Computed values

Within harmonic transition-state theory on RPBE//rev-vdW-DF2, the reaction HCOOH* → CHOH* + O* on Ru(0001) precovered with 11.8 F per nm² (1.02 nm² cell) is found to have a log10 of the forward rate constant in s⁻¹ (200 °C) of -11.9, a log10 of the forward rate constant in s⁻¹ (300 °C) of -7.8, a log10 of the forward rate constant in s⁻¹ (400 °C) of -4.9, a log10 of the backward rate constant in s⁻¹ (300 °C, per site at unit coverages) of 8.8 and a log10 of the reaction probability per collision from the gas (300 °C, if the layer doesn't block it) of -21.1. Within harmonic transition-state theory on RPBE//rev-vdW-DF2, the reaction Si(CH3)2(OC(CH3)(CHC(CH3)(O)))* → Si(CH3)(OC(CH3)(CHC(CH3)(O)))* + CH3* on Cu(111) is found to have a log10 of the forward rate constant in s⁻¹ (200 °C) of -1.0, a log10 of the forward rate constant in s⁻¹ (300 °C) of 1.5, a log10 of the forward rate constant in s⁻¹ (400 °C) of 3.3 and a log10 of the backward rate constant in s⁻¹ (300 °C, per site at unit coverages) of 9.5. the reaction AlH(CH3)2* → Al(CH3)2* + H* on Al-terminated RuAl(100) precovered with 1.9 dmbd per nm² (1.61 nm² cell, dmbd: 2,3-dimethylbutadiene) was studied in harmonic transition-state theory on r2SCAN+rVV10//rev-vdW-DF2 (remark: the same calculation in rev-vdW-DF2 missed its lab check on clean surfaces' barriers), where its log10 of the forward rate constant in s⁻¹ (200 °C) equals 0.0, its log10 of the forward rate constant in s⁻¹ (300 °C) equals 2.4, its log10 of the forward rate constant in s⁻¹ (400 °C) equals 4.1 and its log10 of the reaction probability per collision from the gas (300 °C, if the layer doesn't block it) equals -0.1. Within harmonic transition-state theory on RPBE//rev-vdW-DF2, CH$_{3}$CH$_{2}$OH* → CH$_{2}$CH$_{2}$OH* + H* on Ir(111) at a MeCp precoverage of 1.9 nm⁻² (slab area 1.61 × 10⁻¹⁴ cm² per cell) (remark: the reactant is unbound in this method, so this means little) is found to have a log10 of the forward rate constant in s⁻¹ (200 °C) of 0.4, a log10 of the forward rate constant in s⁻¹ (300 °C) of 2.4 and a log10 of the forward rate constant in s⁻¹ (400 °C) of 3.8. the reaction Al(iPr-amd)(CH3)* → Al(iPr-amd)* + CH3* on Co(0001) (iPr-amd: N,N'-diisopropylacetamidinate) was studied in harmonic transition-state theory on r2SCAN+rVV10//rev-vdW-DF2 (remark: the same calculation in rev-vdW-DF2 missed its lab check on barriers; its magnetic state may differ from rev-vdW-DF2's), where its log10 of the forward rate constant in s⁻¹ (200 °C) equals -3.5, its log10 of the forward rate constant in s⁻¹ (300 °C) equals -0.8, its log10 of the forward rate constant in s⁻¹ (400 °C) equals 1.2 and its log10 of the backward rate constant in s⁻¹ (300 °C, per site at unit coverages) equals -4.6. the reaction Rh(CH2CHCHCH2)(Cp)* → Rh(CH2CHCHCH)(Cp)* + H* on Rh(111) precovered with 1.9 (Cp) per nm² (slab area 1.57 × 10⁻¹⁴ cm² per cell) was studied in harmonic transition-state theory on RPBE//rev-vdW-DF2 (remark: an adsorbate's ring lies on the surface, and has nearly left its metal; an adsorbed state may be short-lived; may be too fast, as any rise to the separated fragments isn't counted; the reactant is unbound in this method, so this means little), where its log10 of the forward rate constant in s⁻¹ (200 °C) equals 6.1, its log10 of the forward rate constant in s⁻¹ (300 °C) equals 7.3 and its log10 of the forward rate constant in s⁻¹ (400 °C) equals 8.2. the reaction Ni(tmeda)Cl2* → Ni(CH3N(CH3)CH2CHN(CH3)CH3)Cl2* + H* on Al-terminated NiAl(100) (tmeda: tetramethylethylenediamine) was studied in harmonic transition-state theory on r2SCAN+rVV10//rev-vdW-DF2 (remark: the same calculation in rev-vdW-DF2 missed its lab check on barriers; may be bound too weakly, as this method favours another spin; the barrier may be far too high, as the path may not begin at the reactant's lowest pose; it probably has a faster way to split), where its log10 of the forward rate constant in s⁻¹ (200 °C) equals -1.1, its log10 of the forward rate constant in s⁻¹ (300 °C) equals 1.7, its log10 of the forward rate constant in s⁻¹ (400 °C) equals 3.7, its log10 of the backward rate constant in s⁻¹ (300 °C, per site at unit coverages) equals -2.6 and its log10 of the reaction probability per collision from the gas (300 °C) equals 0.0. Within harmonic transition-state theory on optB88-vdW//rev-vdW-DF2, splitting of HCOOH* into HCO* and OH* on the (321) face of molybdenum with preadsorbed chlorine at 7.2 × 10¹⁴ cm⁻² (slab area 1.11 × 10⁻¹⁴ cm² per cell) (remark: the same calculation in rev-vdW-DF2 missed its lab check on clean surfaces' barriers; the layer rearranges into a higher form than its reference, and a lower one may exist) is found to have a log10 of the forward rate constant in s⁻¹ (200 °C) of 8.8, a log10 of the forward rate constant in s⁻¹ (300 °C) of 9.5 and a log10 of the forward rate constant in s⁻¹ (400 °C) of 10.1. the surface reaction SiH$_{2}$I$_{2}$_ad → SiH$_{2}$I_ad + I_ad on Si-terminated WSi$_{2}$(112) (tetragonal phase) in the presence of 8.0 coadsorbed Cl per nm² (slab area 1.24 × 10⁻¹⁴ cm² per cell) was studied in harmonic transition-state theory on optB88-vdW//rev-vdW-DF2 (remark: the same calculation in rev-vdW-DF2 missed its lab check on clean surfaces' barriers; the surface itself rearranges; the layer rearranges into a lower form than its reference; the layer has a lower arrangement that the search missed; counts from the reactant's rearranged layer; the top may be too high, as its layer is in a higher form than the reactant's; may include a further rebuilding of the surface; no saddle, and the path may rise further), where its log10 of the forward rate constant in s⁻¹ (200 °C) equals -15.6, its log10 of the forward rate constant in s⁻¹ (300 °C) equals -10.7 and its log10 of the forward rate constant in s⁻¹ (400 °C) equals -7.3. the reaction cyclo[CH(SiI)CHCHCHCH]* → (Cp)* + SiI* on Ni/Si-terminated NiSi(010) (axes b < a < c) was studied in harmonic transition-state theory on RPBE//rev-vdW-DF2, where its log10 of the forward rate constant in s⁻¹ (200 °C) equals 8.0, its log10 of the forward rate constant in s⁻¹ (300 °C) equals 9.0, its log10 of the forward rate constant in s⁻¹ (400 °C) equals 9.7 and its log10 of the backward rate constant in s⁻¹ (300 °C, per site at unit coverages) equals 4.9. Within harmonic transition-state theory on optB88-vdW//rev-vdW-DF2, N(CH$_{3}$)$_{2}$ elimination from Al(N(CH$_{3}$)$_{2}$)3* to Al(N(CH$_{3}$)$_{2}$)2* + N(CH$_{3}$)$_{2}$* on Al/Sc-terminated Al$_{3}$Sc(111) with a Cl precoverage of 6.9 per nm² (slab area 2.03 × 10⁻¹⁴ cm² per cell) (remark: the same calculation in rev-vdW-DF2 missed its lab check on clean surfaces' barriers; the layer rearranges into a higher form than its reference, and a lower one may exist; may be too fast, as any rise to the separated fragments isn't counted) is found to have a log10 of the forward rate constant in s⁻¹ (200 °C) of 6.4, a log10 of the forward rate constant in s⁻¹ (300 °C) of 7.5 and a log10 of the forward rate constant in s⁻¹ (400 °C) of 8.2. Within harmonic transition-state theory on RPBE//rev-vdW-DF2, the reaction Mo((CH3)3CN)2(N(CH3)2)2* → Mo(CH3C(CH2)(CH3)N)((CH3)3CN)(N(CH3)2)2* + H* on Si-terminated tetragonal MoSi2(112) precovered with 4.8 H per nm² (slab area 1.65 × 10⁻¹⁴ cm² per cell) (remark: may be too fast, as any rise to the separated fragments isn't counted; the reactant is unbound in this method, so this means little) is found to have a log10 of the forward rate constant in s⁻¹ (200 °C) of -5.8, a log10 of the forward rate constant in s⁻¹ (300 °C) of -2.5 and a log10 of the forward rate constant in s⁻¹ (400 °C) of -0.2.